DFT results

When a C dangling bond (backed by three Si) near the interface of SiO2 on the polar faces of 4H-SiC (model 3) (0.7 Å into the 4H-SiC from interface 2, the C face, (000-1), of 4H-SiC against SiO2, total charge 0, reaction: C-H → bare C + H in a nearby bond) is calculated with DFT-HSE06 (remark: one path at one site in one model; the bonds that change differ from those named; this method missed its lab check), the activation barrier in the forward direction is 3.72 eV, the Ea,rev is 0.33 eV and the ΔE = E_final − E_initial is 3.39 eV.